Formula  Symmetry  System  Method  Remark  Result
Hf₂Mn₄VW  #166  -  AM05  -  magnetization M 0.00 μB per atom
BN₂Sc  #160  -  DFT (LDA)  -  reciprocal of the direction-averaged inverse hole effective mass 2.456 m₀
As₂Nb₃P₂Ta  #8  -  DFT-PBE  without LO-TO splitting  highest Γ-point phonon frequency 383 1/cm
ZnCdSn2O6  Cm  -0.75% uniaxial strain along [001]  SevenNet-l3i5 (machine-learned potential)  -  energy difference ΔE with respect to the unstrained lattice 0.073 meV per atom; uniaxial stress (tension positive) -0.233 GPa